Calculated properties

AM05 gives the (110) surface of Nb2W2Mo (space group Fmm2) (7.8 Å film) a work function Φ of 3.57 eV.
HSE06 predicts that a (001) film of Ta4Mo (about 8 Å thick ({100} on the underlying cubic axes), with Zr for the outermost Ta) has a work function Φ of 3.76 eV.
HSE06 predicts that TaMnCo2(1 1 0) (space group Fm-3m) (4.2 Å film) (remark: doubtful: the result may owe much to the strain of another method's geometry) has a work function Φ of 4.59 eV.
HSE06 predicts that a (11-20)-oriented slab of ordered Hf0.75Ti0.25P (about 7 Å thick, with Sb for the outermost P) has a work function Φ of 4.22 eV.
EV93 predicts that Sb_Te in a sheet of Ag2TeI6 (1 in 4) has a work function Φ of 5.56 eV.
PBEsol predicts that PrAgSb2(1 0 1) (space group P4/nmm) (4.0 Å film) has a work function Φ of 4.40 eV.
r2SCAN gives Nb3Si2(1 0 1) (space group P4/mbm) (10.8 Å film) a work function Φ of 3.80 eV.
r2SCAN gives Gd2AgZn(1 1 0) (space group P4/mmm) (7.6 Å film) a work function Φ of 3.36 eV.
PBEsol predicts that a (100) film of Hf2Si (about 10 Å thick, with Nb for the outermost Hf) has a work function Φ of 3.69 eV.
vdW-DF-C09 predicts that the (101) surface of La5In3 (space group I4/mcm) (11.0 Å film) has a work function Φ of 2.57 eV.
LDA gives ZnIn2GeN4(1 0 0) (space group I-42m) (9.5 Å film) a work function Φ of 5.93 eV.
HSEsol predicts that the (110) surface of LiMoOsAl (space group F-43m) (10.6 Å film) has a work function Φ of 4.16 eV.
r2SCAN gives the (10-11) surface of HfCu2 (space group P6/mmm) (15.6 Å film) a work function Φ of 4.23 eV.
SG4 predicts that Au6Ag5Cu(0 0 1) (space group Immm) (18.2 Å film) has a work function Φ of 4.61 eV.
PBEsol+SOC gives MoFe2Pt3(1 1 0) (space group P4/mmm) (3.8 Å film) a work function Φ of 5.03 eV.
BEEF-vdW predicts that a (110)-oriented slab of Pt3Ag7 (about 9 Å thick ({111} on the underlying cubic axes), with Hg for the outermost Ag) has a work function Φ of 4.76 eV.
PBEsol gives the (001) surface of YNi2Zn4 (space group P42/mnm) (8.0 Å film) a work function Φ of 4.32 eV.
r2SCAN predicts that VCr(0 1 0) (space group Imma) (8.1 Å film) has a work function Φ of 4.72 eV.
r2SCAN+SOC predicts that Ag4Zn5(1 0 0) (space group I4/mmm) (12.4 Å film) has a work function Φ of 4.17 eV.
r2SCAN gives Sc3MnAl3Si2(10-10) (space group P-62m) (11.4 Å film) (remark: not the ground state) a work function Φ of 3.34 eV.
r2SCAN gives Co2PtPd(1 1 0) (space group P4/mmm) (7.5 Å film) a work function Φ of 4.90 eV.
PBEsol gives SrRhGa3(1 0 0) (space group I4mm) (13.0 Å film) (remark: doubtful: the cell's symmetry or starting geometry may have kept it from a lower structure) a work function Φ of 3.55 eV.
LDA predicts that SrPdP(1 0 0) (space group I41md) (8.4 Å film) has a work function Φ of 2.85 eV.
r2SCAN+SOC predicts that V_Ta^× (site 1 of 3) in a sheet of Ta3WSe8 (36-atom cell) has a work function Φ of 5.51 eV.
rVV10 gives a two-dimensional (2D) nanosheet of HfZrS2Te2 (space group C2/m) (2 layers) a work function Φ of 5.14 eV.
LDA predicts that the (10-10) surface of Cu4Zn3Al2 (space group P-3m1) (10.8 Å film) has a work function Φ of 4.69 eV.
PBEsol gives FeAl(0 0 1) (space group Imma) (12.3 Å film) a work function Φ of 4.45 eV.
r2SCAN predicts that Ta3Nb8(0 0 1) (space group C2/m) (18.6 Å film) has a work function Φ of 3.78 eV.
vdW-DF-cx predicts that La3Pt4Ge2(0 1 0) (space group C2/m) (4.3 Å film) has a work function Φ of 3.05 eV.
PBEsol predicts that ErOs2Si2(1 0 0) (space group I4/mmm) (4.1 Å film) has a work function Φ of 4.43 eV.
r2SCAN predicts that Ir4RhAl5(1 1 0) (space group P4/mmm) (6.3 Å film) has a work function Φ of 5.05 eV.
r2SCAN predicts that the (010) surface of TaW2Mo (space group Imm2) (11.2 Å film) has a work function Φ of 4.75 eV.